Calculated properties

* pyridine adsorbed on the clean Ni(100) surface, molecular adsorption, coverage 1.04 nm⁻²: r2SCAN+rVV10 shortest adsorbate–surface C–Ni distance 2.00 angstrom, shortest adsorbate–surface N–Ni distance 1.92 angstrom, largest C-C bond length change upon adsorption 0.055 angstrom, largest change in C-N bond length on adsorption 0.048 angstrom